r2SCAN run on Sb incorporated on the Si sublattice where Si-terminated CoSi2(111) meets Ti(0001) in a coincidence lattice, solute substituted into the most open Si site, one per 0.86 nm², 7:12 surface cells matched, rotation angle 10.9°, Ti strains -2.2% and -2.2% (remark: not checked against measurements; an idealized interface, with no sites tried inside the Ti; the partner has distorted; the host has moments that may be an artifact; the interface was relaxed in a higher electronic state) finished: solute segregation energy, referenced to a substitutional site in bulk CoSi2 (negative values favour segregation) = 0.06 eV
r2SCAN run on Si-site Cu at the coincidence heterointerface of CoSi2(111) and cubic (3C) SiC(111) with both surfaces terminated by Si, solute on an Si site, 0.5 Å from the interface, 1.10 nm²/solute, 9:13 matched surface cells, rotated 13.9°, SiC strained by 1.5%/1.5% (remark: not checked against measurements; an idealized interface, with no sites tried inside the SiC) finished: solute segregation energy, referenced to a substitutional site in bulk CoSi2 (negative values favour segregation) = -0.31 eV
r2SCAN run on S replacing Co at the Σ5 (310) symmetric tilt boundary about [001] in fluorite-structured CoSi2, solute on a boundary-plane Co site, areal density one per 0.89 nm² (remark: not checked against measurements; a lower, rearranged form isn't counted) finished: solute segregation energy, referenced to a substitutional site in bulk CoSi2 (negative values favour segregation) = -0.38 eV
RPBE run on substitutional Mg on the Si site at the Si-terminated CoSi2(111)/N-terminated WC-type TaN(0001) coincidence interface, 0.86 nm² of interface per solute atom, surface cell ratio 7:12, relative rotation 10.9°, residual TaN strain -2.2% / -2.2% (remark: not checked against measurements; an idealized interface, with no sites tried inside the TaN; a lower structure may exist; the clean interface may be only metastable) finished: solute segregation energy to the energetically preferred site from a substitutional site in bulk CoSi2 (negative if bound) = -1.16 eV
r2SCAN run on S substituting for Co at the coincidence interface of Si-terminated CoSi2(111) with bcc Ta(110), one impurity atom per 1.22 nm², near-coincidence match of 5:8 surface cells, in-plane rotation 24.7°, misfit accommodated by straining the tantalum 0.5% and -1.5% (remark: not checked against measurements; an idealized interface, with no sites tried inside the Ta; the solute relaxes over 1 Å off that site) finished: solute segregation energy to the energetically preferred site from a substitutional site in bulk CoSi2 (negative if bound) = -0.19 eV
r2SCAN run on atom of silver in place of silicon at the coincidence boundary between the Si-terminated (111) face of CoSi2 and (0001)-oriented β-Si3N4, solute on an Si site, 0.7 Å from the interface, 0.49 nm²/solute, 4:1 matched surface cells, rotated 0°, Si3N4 strained by -1.2%/-1.2% (remark: not checked against measurements; an idealized interface, with no sites tried inside the Si3N4; depends on the coverage, as the cell is narrow) finished: solute segregation energy, referenced to a substitutional site in bulk CoSi2 (negative values favour segregation) = -0.08 eV